Calculated properties

Calculations on TiCl4 (space group P2/c) with vdW-DF-cx yield an average electron effective mass of 3.82 m0.
With PET-MAD-S 1.6 (machine-learned potential), we obtain for the neutral Li_i defect in Sn4SiGe3 (space group No. 156) (32 atoms per supercell, pure elements as reference) a formation enthalpy of -0.53 eV.
Calculations on Ga3InSe4 (space group No. 8) with HSE06@PBE yield a calculated band gap Eg of 1.41 eV.
With rSCAN, we obtain for the Si_As defect in AlGaAsSb (space group No. 160) (ε_biaxial = +0.8%, strain plane (0001) in the ordered-cell basis, doping level 1/7) (remark: doubtful: it includes the strain energy of another functional's geometry) a substitution energy E_sub of 1.63 eV.